Calculations on K3Pb2NpTe6 (C2/m) with r2SCAN+rVV10 yield a lead 6s density of states at the Fermi energy per eV per lead atom of 0.27, a lead 6p density of states at the Fermi energy per eV per lead atom of 0.025, a neptunium 6d density of states at the Fermi energy per eV per neptunium atom of 0.12, a neptunium 5f density of states at the Fermi energy per eV per neptunium atom of 0.46, a tellurium 5s density of states at the Fermi energy per eV per tellurium atom of 0.002 and a tellurium 5p density of states at the Fermi energy per eV per tellurium atom of 0.57.

With r2SCAN meta-GGA, we obtain for V2Co9Ni (P4/mmm) a vanadium 3d density of states at the Fermi energy per eV per vanadium atom of 0.51, a cobalt 3d density of states at the Fermi energy per eV per cobalt atom of 0.96 and a nickel 3d density of states at the Fermi energy per eV per nickel atom of 0.80.

Calculations on BaAgIn2Sn (No. 107) with r2SCAN meta-GGA yield a barium 5d density of states at the Fermi energy per eV per barium atom of 0.25, a silver 4d density of states at the Fermi energy per eV per silver atom of 0.032, an indium 5s density of states at the Fermi energy per eV per indium atom of 0.059, an indium 5p density of states at the Fermi energy per eV per indium atom of 0.23, a tin 5s density of states at the Fermi energy per eV per tin atom of 0.008 and a tin 5p density of states at the Fermi energy per eV per tin atom of 0.20.

Calculations on Sc3Ir4Si4 (No. 71) with r2SCAN meta-GGA yield a scandium 3d density of states at the Fermi energy per eV per scandium atom of 0.40, an iridium 5d density of states at the Fermi energy per eV per iridium atom of 0.38 and a silicon 3p density of states at the Fermi energy per eV per silicon atom of 0.21.

With r2SCAN+rVV10, we obtain for Bi2Cu2ScO4Se2 (No. 139) a bismuth 6s density of states at the Fermi energy per eV per bismuth atom of 0.024, a bismuth 6p density of states at the Fermi energy per eV per bismuth atom of 0.021, a copper 3d density of states at the Fermi energy per eV per copper atom of 0.35, a scandium 3d density of states at the Fermi energy per eV per scandium atom of 0.008, an oxygen 2p density of states at the Fermi energy per eV per oxygen atom of 0.020 and a selenium 4p density of states at the Fermi energy per eV per selenium atom of 0.56.

With r2SCAN meta-GGA, we obtain for SrCu6P2 (No. 123) a strontium 4d density of states at the Fermi energy per eV per strontium atom of 0.17, a copper 3d density of states at the Fermi energy per eV per copper atom of 0.11 and a phosphorus 3p density of states at the Fermi energy per eV per phosphorus atom of 0.36.

Calculations on WNi6Ag (No. 123) with r2SCAN meta-GGA yield a tungsten 5d density of states at the Fermi energy per eV per tungsten atom of 0.31, a nickel 3d density of states at the Fermi energy per eV per nickel atom of 0.47 and a silver 4d density of states at the Fermi energy per eV per silver atom of 0.14.

With r2SCAN meta-GGA, we obtain for Sm2Co3Ga9 (Cmcm) a samarium 5d density of states at the Fermi energy per eV per samarium atom of 0.51, a cobalt 3d density of states at the Fermi energy per eV per cobalt atom of 0.80, a gallium 4s density of states at the Fermi energy per eV per gallium atom of 0.022 and a gallium 4p density of states at the Fermi energy per eV per gallium atom of 0.17.

With r2SCAN meta-GGA, we obtain for BaAu2Ge2 (No. 129) a barium 5d density of states at the Fermi energy per eV per barium atom of 0.42, a gold 5d density of states at the Fermi energy per eV per gold atom of 0.13, a germanium 4s density of states at the Fermi energy per eV per germanium atom of 0.056 and a germanium 4p density of states at the Fermi energy per eV per germanium atom of 0.54.

With r2SCAN meta-GGA, we obtain for GdRu2SiC (No. 63) a gadolinium 5d density of states at the Fermi energy per eV per gadolinium atom of 0.39, a gadolinium 4f density of states at the Fermi energy per eV per gadolinium atom of 0.025, a ruthenium 4d density of states at the Fermi energy per eV per ruthenium atom of 0.67, a silicon 3p density of states at the Fermi energy per eV per silicon atom of 0.17 and a carbon 2p density of states at the Fermi energy per eV per carbon atom of 0.14.

With r2SCAN meta-GGA, we obtain for NiCu4Ga (No. 12) a nickel 3d density of states at the Fermi energy per eV per nickel atom of 0.75, a copper 3d density of states at the Fermi energy per eV per copper atom of 0.12, a gallium 4s density of states at the Fermi energy per eV per gallium atom of 0.10 and a gallium 4p density of states at the Fermi energy per eV per gallium atom of 0.42.

With r2SCAN meta-GGA, we obtain for Mg3Pd3AgZn2 (No. 189) a palladium 4d density of states at the Fermi energy per eV per palladium atom of 0.16, a silver 4d density of states at the Fermi energy per eV per silver atom of 0.042 and a zinc 3d density of states at the Fermi energy per eV per zinc atom of 0.005.

With r2SCAN+U, we obtain for Mn2InO5 (No. 63) a manganese 3d density of states at the Fermi energy per eV per manganese atom of 0.18, an indium 5s density of states at the Fermi energy per eV per indium atom of 0.001, an indium 5p density of states at the Fermi energy per eV per indium atom of 0.004 and an oxygen 2p density of states at the Fermi energy per eV per oxygen atom of 0.080.

With r2SCAN+rVV10, we obtain for Pd2PtBi4 (No. 12) a palladium 4d density of states at the Fermi energy per eV per palladium atom of 0.20, a platinum 5d density of states at the Fermi energy per eV per platinum atom of 0.29, a bismuth 6s density of states at the Fermi energy per eV per bismuth atom of 0.044 and a bismuth 6p density of states at the Fermi energy per eV per bismuth atom of 0.47.

With r2SCAN meta-GGA, we obtain for LaScRuGe2 (No. 119) a lanthanum 5d density of states at the Fermi energy per eV per lanthanum atom of 0.76, a lanthanum 4f density of states at the Fermi energy per eV per lanthanum atom of 0.063, a scandium 3d density of states at the Fermi energy per eV per scandium atom of 0.35, a ruthenium 4d density of states at the Fermi energy per eV per ruthenium atom of 0.92, a germanium 4s density of states at the Fermi energy per eV per germanium atom of 0.031 and a germanium 4p density of states at the Fermi energy per eV per germanium atom of 0.24.

With r2SCAN meta-GGA, we obtain for CoPd7 (I4/mmm) a cobalt 3d density of states at the Fermi energy per eV per cobalt atom of 1.11 and a palladium 4d density of states at the Fermi energy per eV per palladium atom of 0.90.